Task: estimate the AM05 result for a neutral As vacancy (site 3 of 3) in Ga7As6Sb in I-4m2 (supercell size: 28 atoms, reference: pure elements) (remark: doubtful: it includes the strain energy of another functional's geometry).
Answer: formation enthalpy 2.76 eV

Q: What does BEEF-vdW give for neutral Cu on the Sc site in Cu2ScCaGe2 in P-3m1 (supercell size: 24 atoms, reference: pure elements) (remark: doubtful: it includes the strain energy of another functional's geometry)?
A: The formation enthalpy is 2.43 eV.

Q: What does PBEsol give for a neutral O vacancy (site 3 of 3) in CaSe2O5 in C2/c (32-atom cell, from the pure elements)?
A: The formation enthalpy is 2.39 eV.

Task: estimate the r²SCAN result for a neutral Nb vacancy (site 5 of 5) in MoNb11 in C2/m (36-atom simulation cell, Mo-rich chemical potentials).
Answer: formation enthalpy 3.00 eV

Q: What does HSE06+D3(BJ) give for a neutral Nb-on-Mo antisite in NbMoSe4 in R3m (24-atom cell, from the pure elements) (remark: doubtful: it includes the strain energy of another functional's geometry)?
A: The formation enthalpy is -0.79 eV.

Task: estimate the rev-vdW-DF2 result for a neutral Pd vacancy (10-fold site) in Sn2Pd6P in P31m (supercell size: 27 atoms, reference: pure elements) (remark: doubtful: it includes the strain energy of another functional's geometry).
Answer: formation enthalpy 0.81 eV

Task: estimate the r2SCAN+SOC result for a neutral Sn vacancy in SnZnSc in Pnma (supercell size: 24 atoms, reference: pure elements) (remark: doubtful: it includes the strain energy of another functional's geometry).
Answer: formation enthalpy 1.30 eV

Task: estimate the TM result for a neutral In vacancy (site 2 of 2) in In2AlSb3 in Pmmn (24-atom cell, from the pure elements) (remark: doubtful: it includes the strain energy of another functional's geometry).
Answer: formation enthalpy 0.90 eV